| compound | space group | theory | result |
|---|---|---|---|
| C<sub>29</sub>H<sub>35</sub>NO<sub>6</sub> | P1 | r2SCAN+rVV10 | effective hole mass along a direction tilted 9° from the c axis 37 m_0 |
| Ca2Mn2O2SeS | Cm | r2SCAN meta-GGA | hole effective mass m<sub>h</sub>* at 3° from the (100) normal 2.2 m_0; effective hole mass along a direction tilted 3° from the c axis 3.5 m_0; m<sub>h</sub>* along b 4.9 m_0 |
| molybdenum tribromide (MoBr<sub>3</sub>) | P6<sub>3</sub>/mcm | r2SCAN+U+rVV10 | m<sub>h</sub>* (ab plane) 4.5 m_0; m*<sub>h</sub>,∥c 2.5 m_0 |
| C12H15Cl3 | P-1 | r2SCAN+rVV10 | hole mass m<sub>h</sub> at 4° off the b-axis 0.98 m_0; m*<sub>h</sub> (27° off [011]) 4.9 m_0; m<sub>h</sub>* (⊥ bc plane) 35 m_0 |
| Mg<sub>2</sub>BaRb<sub>3</sub>Cl<sub>9</sub> | P-3m1 | r2SCAN+rVV10 | m<sub>h</sub>* (ab plane) 2.2 m_0; m*<sub>h</sub>,∥c 6.3 m_0 |
| Ba5TeSe4 | Immm | r2SCAN+rVV10 | m<sub>h</sub>* along b 0.49 m_0; m<sub>h</sub>* (∥ a) 0.95 m_0; m*<sub>h</sub>,∥c 1.9 m_0 |
| CuSnN<sub>2</sub>H<sub>12</sub>O<sub>6</sub> | P-1 | r2SCAN+rVV10 | effective hole mass along a direction tilted 15° from the c axis 30 m_0 |
| SrHTe | R3m | r2SCAN+rVV10 | m<sub>h</sub>* (ab plane) 0.70 m_0; m*<sub>h</sub>,∥c 0.85 m_0 |
| Sn<sub>2</sub>HfRa<sub>3</sub>O<sub>9</sub> | P-3m1 | r2SCAN meta-GGA | m<sub>h</sub>* (ab plane) 2.2 m_0; m*<sub>h</sub>,∥c 2.5 m_0 |
| C<sub>12</sub>H<sub>36</sub>Cl<sub>3</sub>CrO<sub>6</sub>S<sub>6</sub> | R-3 | r2SCAN+rVV10 | m<sub>h</sub>* (ab plane) 47 m_0; m*<sub>h</sub>,∥c 22 m_0 |
| MnZnAg<sub>2</sub>O<sub>4</sub> | P2/m | r2SCAN+U | m<sub>h</sub>* along b 0.55 m_0; effective hole mass along a direction tilted 7° from the c axis 1.5 m_0; hole effective mass m<sub>h</sub>* at 7° from the (100) normal 11 m_0 |
| PuZnRbTe<sub>3</sub> | Cmcm | r2SCAN+rVV10 | m*<sub>h</sub>,∥c 0.22 m_0; m<sub>h</sub>* (∥ a) 1.0 m_0; m<sub>h</sub>* along b 2.1 m_0 |
| C10H16ClN3O3 | P-1 | r2SCAN+rVV10 | m*<sub>h</sub> (22° off [110]) 2.9 m_0; m*<sub>h</sub> (23° off [1−1−1]) 3.8 m_0; effective hole mass along a direction tilted 13° from the c axis 14 m_0 |
| SrCuScTeSe2 | Cmcm | r2SCAN+rVV10 | m<sub>h</sub>* (∥ a) 0.19 m_0; m*<sub>h</sub>,∥c 0.70 m_0; m<sub>h</sub>* along b 6.7 m_0 |
| U<sub>3</sub>O<sub>10</sub>H<sub>2</sub> | P-1 | r2SCAN meta-GGA | m*<sub>h</sub> (18° off [1−10]) 3.4 m_0; m*<sub>h</sub> (16° off [11−1]) 4.5 m_0; effective hole mass along a direction tilted 20° from the c axis 8.2 m_0 |
| Cs2ReOCl5 | I4mm | r2SCAN+rVV10 | m<sub>h</sub>* (ab plane) 2.0 m_0 |
| GaMnFrF<sub>6</sub> | Imma | r2SCAN+U | m<sub>h</sub>* along b 23 m_0 |
| InSbS | Cm | r2SCAN+rVV10 | hole mass 9° off the ab-plane normal 0.24 m_0; m<sub>h</sub>* along b 0.70 m_0; hole mass 9° off the a-axis 3.1 m_0 |
| U<sub>2</sub>PtS<sub>4</sub> | Fdd2 | r2SCAN meta-GGA | m*<sub>h</sub>,∥c 1.9 m_0; m<sub>h</sub>* along b 3.2 m_0; m<sub>h</sub>* (∥ a) 11 m_0 |
| WYBa<sub>2</sub>O<sub>6</sub> | P4<sub>2</sub>/m | r2SCAN+U | m<sub>h</sub>* (ab plane) 6.4 m_0; m*<sub>h</sub>,∥c 1.9 m_0 |
| Zn2V2O7 | P-1 | r2SCAN meta-GGA | hole mass 14° off the a-axis 1.9 m_0; m<sub>h</sub>* along b 4.0 m_0; hole mass 2° off the ab-plane normal 48 m_0 |
| Cd<sub>2</sub>MgTl<sub>3</sub>F<sub>9</sub> | P-3m1 | r2SCAN meta-GGA | m<sub>h</sub>* (ab plane) 2.2 m_0; m*<sub>h</sub>,∥c 2.2 m_0 |
| ordered Ba<sub>3</sub>As<sub>1.5</sub>P<sub>0.5</sub> | P2<sub>1</sub>/c | r2SCAN+rVV10 | m<sub>h</sub>* along b 1.1 m_0; m<sub>h</sub>* (∥ a) 1.4 m_0; effective hole mass along the ab-plane normal 9.0 m_0 |
| PuCa<sub>3</sub>Na<sub>2</sub>O<sub>6</sub> | C2/m | r2SCAN meta-GGA | m*<sub>h</sub> (13° off [101]) 8.4 m_0; m*<sub>h</sub> (13° off [10−1]) 23 m_0; m<sub>h</sub>* along b 25 m_0 |